Simulation summary

## V2CrFe (Fm-3m)
GGA-PBEsol results
remark: without LO-TO splitting
highest-frequency Γ mode without LO–TO splitting: 303 cm-1

## OsNi5 (Cmmm)
GGA-PBEsol results
remark: without LO-TO splitting
highest-frequency Γ mode without LO–TO splitting: 284 cm-1

## CdAlSbSe (R3m), under biaxial strain of -3% in the (0001) plane
MACE-MPA-0+D3(BJ) (machine-learned potential) results
remark: without LO-TO splitting
highest-frequency Γ mode without LO–TO splitting: 343 cm-1

## Li2PdF3Br (Amm2)
GGA-PBEsol results
remark: without LO-TO splitting
highest-frequency Γ mode without LO–TO splitting: 444 cm-1